crystal  space group  functional  volume [Å³/atom]
TiVC  R3m  GGA-PBEsol  11.7
Ru2CoNi2Al5  P4/mmm  GGA-PBEsol  12.3